DFT results

Calculations on MnRh3Pt12 (P4/mmm) with r2SCAN yield a nearest neighbours (Rh–Pt) of 2.75 Å, a nearest neighbours (Mn–Pt) of 2.76 Å and a nearest neighbours (Pt–Pt) of 2.76 Å. With r2SCAN, we obtain for Hf2Ir5Si3 (Cmc21) a nearest neighbours (Ir–Si) of 2.29 Å, a nearest neighbours (Hf–Si) of 2.65 Å and a nearest neighbours (Hf–Ir) of 2.75 Å.